Simulation summary

When gaseous B(iPr)3 (name: triisopropylborane) is calculated with ωB97X-D3(BJ), the Hirshfeld charge on the B atom is 0.18 e and the Hirshfeld charge on each isopropyl ligand is -0.06 e.